First-principles data

| Crystal | Space group | System | Method | Remark | Result |
|---|---|---|---|---|---|
| FeCoP | Pnma | - | r2SCAN meta-GGA | - | calculated band gap 0.0 eV |
| (010) α-PbO2-type GeO2 surface | - | d_slab = 8.1 Å | DFT (PBEsol) | - | ionization potential 7.8 eV |
| HfZr2TiO8 | C222 | - | DFT (PBEsol) | doubtful | hole mass (harmonic mean over directions) 2.788 m_e |
| ZrPtSe3Te | Cm | 2D form, N = 2 layers | rev-vdW-DF2 | doubtful | work function 4.7 eV |
| CdSnMoO6 | P312 | neutral H interstitial, 27-atom supercell, referenced to the pure elements | PW91 | doubtful: it includes the strain energy of another functional's geometry | formation energy -1.0 eV |
| NiO | R-3m | substitutional P impurity at the O site, substituted fraction x = 1/14 | PW91 | doubtful | net spin moment of the cell 0.005 μB; largest spin moment on one atom 1.353 μB |
| WSeTe | Pm | sheet, 2 layers | PBE+D3(BJ) | - | ionization potential 4.7 eV |
| (100) AuCu surface | Pmmn | d_slab = 7.0 Å | DFT (PBE) | - | density of states within about 0.2 eV of the Fermi level 0.281 states/eV per atom |